Ru(0001) fully covered with fcc-site H, surface Ru atom (bonded to 2 H and 9 Ru; 0.1 Å below the adsorbate-free surface's top heavy atom) beside intact adsorbed NH2, θ = 0.99 nm⁻²
functional: r2SCAN ΔSCF on r2SCAN+rVV10 geometries
remark: at best metastable, as a reacted form is lower; a bond of the surface opens
ruthenium 3d5/2 electron binding energy below the Fermi level after calibration against a single experimental peak: 279.66 eV
Ru 3d5/2 core-level shift with respect to the substrate line: -0.34 eV
initial-state term of ΔE<sub>B</sub>(Ru 3d5/2) relative to the substrate line: -0.27 eV
Ru 3d5/2 XPS shift due to final-state effects, measured from the substrate's own peak: -0.07 eV

bare RuAl(110) surface, surface Ru atom (bonded to 6 Al and 4 Ru, and to Cl and Hf of the adsorbate; 0.2 Å above the adsorbate-free surface's top heavy atom) beside reacted HfCl4 (split into Cl3Hf (on Al and Ru) and Cl (on Al and Ru)), θ = 1.00 nm⁻²
functional: RPBE ΔSCF on r2SCAN+rVV10 geometries
remark: its lab check passed, but had no case like this; its calibration, in a metal, may not carry over; other products may be lower
ruthenium 3d5/2 electron binding energy below the Fermi level after calibration against a single experimental peak: 278.85 eV